Calculated properties

At the PBEsol level, the band of the Si-H stretch of SiH2 bonded to Cl and Ge (2 modes per cell) at the reacting site before the step SiH2Cl* → SiH* + HCl(g) (at two bonded surface atoms (Ge-SiH2Cl and Ge-H)) on otherwise H-covered Si(110) (1.3 nm² cell) shows a mean length of the stretching bonds of 1.497 Å.
At the r²SCAN+rVV10 level, an isolated Ru adatom on a monolayer of Rh grown pseudomorphically on Ru(0001) (remark: the added element's arrangement is assumed) shows a distance to the nearest Rh atom (at the easiest hop's saddle) of 2.41 Å, a height above the clean surface's outermost atom (at the easiest hop's saddle) of 1.93 Å, a Bader charge (at the easiest hop's saddle) of 0.24 e and a magnitude of its Hirshfeld spin moment (at the easiest hop's saddle) of 2.60 μB.
According to detailed balance with unit sticking on rev-vdW-DF2, WO2Cl2/W(110) (remark: this method missed its lab check on binding energies; a pose with a barely broken bond is lower; some starts fell apart, so it may be short-lived) has a log10 of the desorption rate constant in s⁻¹ (200 °C) of -25.0, a log10 of the desorption rate constant in s⁻¹ (300 °C) of -17.5 and a log10 of the desorption rate constant in s⁻¹ (400 °C) of -12.3.
At the HSE06 ΔSCF on r²SCAN+rVV10 geometries level, a Si atom (bonded to 2 H and 2 I) of gaseous diiodosilane (SiH2I2) (molecule in isolation) shows a core-level Si 2p3/2 binding energy (from the vacuum level, calibrated to one measured line) of 108.07 eV and a core-level Si 2p3/2 binding-energy shift (relative to Si bonded to 4 H in gaseous SiH4) of 0.97 eV.
According to RPBE, diffusion of the Ni vacancy along the Σ5 (210)[001] symmetric tilt grain boundary in fluorite NiSi2 (remark: not checked against measurements) has a segregation energy from the same defect in bulk NiSi2 (negative if bound) of -0.94 eV.
According to HSE06, the H interstitial neighboring an O interstitial in alpha-quartz silica (P3221, trigonal) (charge 0, spin 1/2, about C1 symmetry, nucleus: Si with 4 O at 1.59 to 1.63 Å, 3.14 Å from the atom with the most spin) (remark: the isotropic part lacks core polarization) has a principal ²⁹Si hyperfine value (smallest in size) of 1.32 MHz, a principal ²⁹Si hyperfine value (middle in size) of 2.00 MHz and a principal ²⁹Si hyperfine value (largest in size) of 2.69 MHz.
At the r²SCAN+rVV10//rev-vdW-DF2 level, the elementary step CH2C(O)CHN(CH2)CH2O* + * → CH2N(CH2)CHC(CH2)O* + O* on Cu(111) (remark: not checked against measurements) shows a reaction energy (each species adsorbed separately) of 0.41 eV.
At the r2SCAN level, rhodium metal (Fm-3m, cubic) (compressed along the [111] axis, cell otherwise free to relax) (remark: run without spin, though a magnetic state lies lower at the highest stress; past the first instability in r2SCAN) shows a distance between the Rh-Rh neighbours that the load stretches most (at 17% compressive strain) of 2.948 Å and a distance between the Rh-Rh neighbours that the load stretches most (at 18% compressive strain) of 3.007 Å.
According to r²SCAN+rVV10, tetragonal Hf0.5Zr0.5O2:Ce (P42/nmc, Ce at 18.8% of cations) (cell and ions relaxed to zero stress, single Hf13Zr13Ce6O64 SQS cell) (remark: the tetragonal cell is distorted, and is tetragonal only on average) has a mean Bader charge of Ce of 2.41 e, a mean Bader charge of Hf of 2.73 e, a mean Bader charge of Zr of 2.70 e and a mean Bader charge of O of -1.33 e.
At the ωB97M-V//ωB97X-D3(BJ) level, dissociative ionization of gas-phase BH2(PH3) by electron impact to give BH(PH3)⁺ + H + 2e⁻ (remark: not checked against measurements) shows a thermochemical threshold energy at 0 K of 11.22 eV.
At the optB88-vdW on rev-vdW-DF2 geometries level, an ordered monolayer of the phosphonic acid C2H7O3P (R-PO(OH)2 → RPO3H* + H*, R = ethyl, H* on a surface anion) on bare (111) surface of Cu2O (3.23 molecules per square nanometre, with 1 in the computational cell) (remark: this kind of calculation missed its lab check; such changes were mostly too negative; a non-stoichiometric surface may be more stable; includes a rearrangement of the surface) shows a change in work function on coating (the step in the vacuum level, with no band bending) of -1.00 eV.
According to PBEsol on r²SCAN geometries, Mg on Ti's site in amorphous Ti42Si8N50 (mean over sites) (remark: not checked against measurements; a learned potential made the glass; some hops don't start from their lowest state; sites were chosen for an easy hop of the host's atom) has a barrier to hop into a neighbouring Ti vacancy of 0.52 eV.
At the HSE06 level, Mg and Sn co-doped wurtzite AlN (25% and 25% of cation sites, respectively) (cell and ions relaxed to zero stress, single Al24Mg12Sn12N48 SQS cell) (remark: the same calculation in r2SCAN+rVV10 missed its lab check) shows an optical permittivity perpendicular to c of 4.75 and an optical permittivity along c of 4.93.
At the scalar-relativistic r²SCAN level, the argon–mercury neutral-atom pair in isolation (lowest-energy spin-unrestricted solution found) shows a net number of unpaired spins (0.3 Å apart) of 2, a net number of unpaired spins (0.35 Å apart) of 2, a net number of unpaired spins (0.4 Å apart) of 2, a net number of unpaired spins (0.45 Å apart) of 2, a net number of unpaired spins (0.5 Å apart) of 2 and a net number of unpaired spins (0.6 Å apart) of 2.
At the scalar-relativistic Hartree-Fock level, an isolated pair of neutral Ba and Bi atoms (lowest electronic state found, head-on collision, by centre-of-mass energy) (remark: not checked against measurements) shows a distance of closest approach (at 300 eV) of 1.078 Å, a distance of closest approach (at 1000 eV) of 0.802 Å and a distance of closest approach (at 3000 eV) of 0.586 Å.
At the optB86b-vdW level, a bilayer of α-In2Se3 (fourfold side up) on α-In2Se3 (fourfold side down) midway between AbBcA BaCcB and AbBcA CbAaC stacking (under a vertical pressure of 1 GPa, sites lettered from the bottom, anions in capitals) (remark: not checked against measurements; a layer's own planes slip at some shifts, so it may keep its form only by symmetry; sensitive to the choice of valence shells) shows an energy (enthalpy) relative to AbBcA BaCcB stacking of 36.29 meV per unit cell and an interlayer spacing between the facing atomic planes of 2.888 Å.
At the HSE06 level, Ti on Sn's site in rutile SnO2 (P42/mnm) (remark: a charge may not be stable; the carriers may be the host's own; a further charge may be stable; this method missed its lab check) shows a highest stable charge of 2 e.
At the HSE06 level, oxygen interstitial (O_i) in amorphous In-Zn oxide with In:Zn = 1:3 (at a site where it rests at charge 0 as a peroxide ion, with O bonded to Zn at 2.00 Å, Zn at 2.08 Å, Zn at 2.22 Å, and O bonded to Zn at 2.04 Å, In at 2.13 Å, Zn at 2.13 Å, Fermi level at the conduction band minimum, against ½O2) (remark: a learned potential made the glass; not checked against measurements, and a related check on crystals missed; one site in one model) shows a formation energy (charge 0) of 1.01 eV and a formation energy (charge -2) of -0.12 eV.
At the HISS level, Si_C near the 4H-SiC(11-20)/SiO2 interface (in 4H-SiC, d = 2.0 Å from interface 2, site CN = 4 (Si)) (remark: one site in one model; includes a wider rearrangement of the stack; not converged with the cell's size; its depth differs with its charge; the same calculation in HSE06 missed its lab check) shows a transition level above valence band of 4H-SiC (+2/0) of 1.26 eV.
At the harmonic transition-state theory on RPBE//rev-vdW-DF2 level, SiF2(CH3)2(a) → SiF2CH3(a) + CH3(a) on the molybdenum (110) surface (remark: DFT didn't follow the whole path; the reactant is unbound in this method, so this means little) shows a log10 of the forward rate constant in s⁻¹ (200 °C) of -0.4, a log10 of the forward rate constant in s⁻¹ (300 °C) of 1.6 and a log10 of the forward rate constant in s⁻¹ (400 °C) of 2.9.
At the HSE06 level, V(C)-mediated N(C) diffusion in 4H-silicon carbide (path: the lowest for long-range travel within one plane, charge +2) (remark: the pair may not be bound; not checked against measurements) shows a migration barrier of 4.40 eV.
At the r²SCAN on HSE06 geometries level, C on the N site neighboring a N vacancy in wurtzite aluminum nitride (charge -1, spin 1/2, about Cs symmetry, nucleus: C with 4 Al at 1.90 to 1.92 Å, part of the defect, 3.54 Å from the atom with the most spin) (remark: in a test radical the isotropic part was over 25% off the all-electron value) shows an isotropic ¹³C hyperfine coupling a of -5.15 MHz and an axial ¹³C hyperfine coupling b (A∥ = a + 2b) of 0.03 MHz.
According to r²SCAN with semicore states, an In atom (bonded to 6 O at 2.06 to 2.34 Å) in amorphous In-Ga-Zn oxide (In:Ga:Zn = 1:1:4) (defect-free, quenched sample 4) (remark: such values missed their lab check, which had only other elements; a learned potential made the glass) has a quadrupole coupling C_Q of ¹¹⁵In of -273 MHz.
According to rev-vdW-DF2 on r²SCAN+rVV10 geometries, the reaction Si-O + HBr → Si-Br + H-O of one molecule with one Si-O bond in phosphosilicate glass (PSG) with P:Si = 1:8 (Si32P4O74 model) (single 1.63 Å bond picked for low TS energy, attacked Si 4-fold coordinated by O, leaving O 2-fold coordinated by Si, bond angle at that O 127°) (remark: barely checked against measurements; the glass is a bond-switching model; probably about 0.2 eV too low, to judge by coupled cluster on molecules) has a transition-state energy (relative to the free gas and the empty glass) of 0.61 eV and an activation barrier (from the molecule's lowest state beside the bond) of 0.84 eV.
According to HSE06-D3(BJ)//r²SCAN+rVV10, the reaction Hf(NMe2)4 → HfC8H24N4(H)* (in which the surface's O-H bond parts, with what it took from the surface in brackets; Hf(NMe2)4 = tetrakis(dimethylamido)hafnium) at a full inhibitor layer of (diethylamino)trimethylsilane (bound by SiMe3(NEt2) + H* → SiC3H9* + C4H11N; 2.5 per nm²), less one molecule per cell, on amorphous HfO2 with 6.7 OH/nm² (1.19 nm² surface unit cell) (remark: not checked against measurements; a product has no bond to the surface, and might desorb; one patch of a glass that a learned potential made) has a reaction energy (from the separated reactants to the adsorbed products) of -0.95 eV.
According to a collision-limit estimate on r²SCAN-D4//PBE0-D3(BJ), the gas-phase reaction [InHCl2]2 → 2 InHCl2 (remark: not checked against measurements) has a log10 of an upper bound on the high-pressure rate constant in s⁻¹ (200 °C) of 4.1, a log10 of an upper bound on the high-pressure rate constant in s⁻¹ (300 °C) of 6.6 and a log10 of an upper bound on the high-pressure rate constant in s⁻¹ (400 °C) of 8.4.
At the ωB97M-V//PBE0-D3(BJ) level, the gas-phase reaction Al(CH3CH(CH2)CH3)2(EtCp) → Al(CH3CH(CH2)CH3)(EtCp) + CH3CH(CH2)CH3 (remark: not checked against measurements) shows a reaction enthalpy at 298 K of 322.0 kJ/mol.
According to transition-state theory on r²SCAN+rVV10, the reaction Si-C + H2O → Si-OH + H-C of one molecule with one Si-C bond in hydrogenated amorphous silicon carbide (SiC:H) with 42% H (modelled as Si40C44H60) (at one 1.88 Å bond picked as typical, with the attacked Si bonded to 4 C, and the leaving C to 2 H and 2 Si at angles of 107°, 108° and 111° to the bond) (remark: not checked against measurements; the glass is a bond-switching model; no tunnelling or back reaction) has a log10 of the prefactor in s⁻¹ (including the zero-point term, 900 °C) of 11.6.
At the rev-vdW-DF2 on r²SCAN+rVV10 geometries level, the reaction Si-CH3 + H2O → Si-OH + CH4 of one molecule with one Si-CH3 bond in organosilicate glass (SiCOH) with CH3/Si = 1/3 (Si30C10O55H30 model) (one bond selected for low ETS, r = 1.83 Å, θ(Si–C–X) = 109°/111°/113°, nearest neighbors of attacked Si: 3 O and 1 C, of leaving C: 3 H and 1 Si) (remark: the same calculation in r2SCAN+rVV10 missed its lab check on reaction energies; the glass is a bond-switching model) shows a reaction energy (from the free gas and the empty glass, with the by-product removed to the gas, negative if favourable) of -1.17 eV.
According to transition-state theory on ωB97M-V//r²SCAN+rVV10, the reaction Mo(cht)(CO)2* + H2 → Mo(cht)(CO)2(H2) (which leaves the surface) on amorphous Si3N4 with 4.3 NH2 and 4.3 NH per nm², carrying the product of Mo(cht)(CO)3 → Mo(cht)(CO)2* + CO (1.16 nm² cell, gas at 10 Pa) (remark: not checked against measurements; a lower path may exist; its edge-sharing tetrahedra may be unusually reactive; one patch of a glass that a learned potential made; the slab has a lower form) has a Arrhenius activation energy of the reaction from the adsorbed state (250 °C) of 0.98 eV, a log10 of the rate constant of the reaction from the adsorbed state in s⁻¹ (250 °C) of 2.6, a log10 of the reverse rate constant in s⁻¹ (250 °C) of 8.8 and a log10 of the reaction probability per collision (250 °C) of -10.5.
According to r2SCAN, one phosphorus atom captured by a single vacancy in iridium (Fm-3m, cubic) (remark: not checked against measurements; the small cell strains the interstitial, raising its energy) has a log10 of the vacancies per host atom needed to trap half of the P (100 °C) of -51.8, a log10 of the vacancies per host atom needed to trap half of the P (400 °C) of -29.7 and a log10 of the vacancies per host atom needed to trap half of the P (800 °C) of -19.5.
At the LAK on r²SCAN geometries level, an O atom (bonded to 2 Ga and 1 Zn; 2.86 Å from the defect) at an O vacancy holding one H (charge -1; as H on metal; the missing O was bonded to 1 In, 1 Ga and 1 Zn; nearest metals In at 2.0 Å, Zn at 2.0 Å, Ga at 2.0 Å, Ga at 3.0 Å and Zn at 3.7 Å) in a-InGaZnO4 at a low density of 4.75 g/cm³ (remark: such values missed their lab check; a learned potential made the glass; it may ionize in a larger cell; metals trap two of the electrons, and in HSE06 such forms are almost never as stable as charge +1) shows a quadrupole coupling C_Q of ¹⁷O of 4.45 MHz.